Compound	System	Theory	Remark	lg(k_des/s⁻¹) at T = 200 °C	lg(k_des/s⁻¹) at T = 300 °C	lg(k_des/s⁻¹) at T = 400 °C
Zr(CH3)2Cp2 adsorbed on Al-terminated D023-ZrAl3(110)	-	detailed balance with unit sticking on r2SCAN+rVV10//rev-vdW-DF2	the same calculation in rev-vdW-DF2 missed its lab check on binding energies	9.9	11.3	12.3
Rh(C2H4)2Cp adsorbed on Rh(100)	-	detailed balance with unit sticking on r2SCAN+rVV10//rev-vdW-DF2	the same calculation in rev-vdW-DF2 missed its lab check on binding energies; an adsorbate's ring lies on the surface, and has nearly left its metal; some starts fell apart, so it may be short-lived	-26.1	-18.4	-13.0
CH3CCH adsorbed on Al-terminated NiAl(100)	-	detailed balance with unit sticking on optB88-vdW//rev-vdW-DF2	the same calculation in rev-vdW-DF2 missed its lab check on binding energies	-13.3	-7.9	-4.2
Al(Me-amd)(C2H5)2 adsorbed on Al/Ru-terminated RuAl(110)	Me-amd: N,N'-dimethylacetamidinate	detailed balance with unit sticking on r2SCAN+rVV10//rev-vdW-DF2	the same calculation in rev-vdW-DF2 missed its lab check on binding energies; the slab's lower magnetic state isn't used	-7.5	-2.4	1.2
AlH2Cp adsorbed on Al/Cu-terminated θ-CuAl2(101)	-	detailed balance with unit sticking on rev-vdW-DF2	this method missed its lab check on binding energies	1.6	4.3	6.2
SiCl3N(CH3)2 adsorbed on Si-terminated HfSi(210) (axes b < c < a)	-	detailed balance with unit sticking on optB88-vdW//rev-vdW-DF2	the same calculation in rev-vdW-DF2 missed its lab check on binding energies	8.3	10.0	11.2
cyclo-[CH2CH2CH2CH2CH2] on Al-terminated Ni2Al3(10-11)	-	detailed balance with unit sticking on rev-vdW-DF2	this method missed its lab check on binding energies	11.4	12.0	12.4
CO on the Si/Ti-terminated (0001) surface of Ti5Si3	-	detailed balance with unit sticking on RPBE//rev-vdW-DF2	the same calculation in rev-vdW-DF2 missed its lab check on binding energies; the program warned about an electronic state	-1.9	1.3	3.5
cyclo[C(CHCH3)CHCHCHCH]* on NiSi(010), mixed Ni/Si termination, indexed with b < a < c	-	detailed balance with unit sticking on RPBE//rev-vdW-DF2	the same calculation in rev-vdW-DF2 missed its lab check on binding energies	4.3	7.0	8.9
CH2CCH2 on the Hf/N-terminated (100) surface of HfN	-	detailed balance with unit sticking on optB88-vdW//rev-vdW-DF2	the same calculation in rev-vdW-DF2 missed its lab check on binding energies	-5.2	-1.3	1.4
CuI on η2-CuAl(001) with mixed Al/Cu termination (cell axes ordered b < c < a)	-	detailed balance with unit sticking on optB88-vdW//rev-vdW-DF2	the same calculation in rev-vdW-DF2 missed its lab check on binding energies	-18.7	-12.7	-8.5
C2H4 adsorbed on Ir(100)	-	detailed balance with unit sticking on rev-vdW-DF2	this method missed its lab check on binding energies	-0.7	2.3	4.4